α-cristobalite SiO2(101) with 4.9 single silanols per nm², etch step (*O)3SiF + HCl(g) + NH3(g) → (*O)2SiClF + *OH + NH3(g) (HCl breaking the Si-O back bond, with NH3 as the proton's relay), 1.63 nm² cell by rev-vdW-DF2//r2SCAN+rVV10 (remark: r2SCAN+rVV10 missed its lab check on barriers; a higher saddle may lie on the way; the saddle covers only a later part of the step) => transition state energy ETS referenced to the free reactants 0.17 eV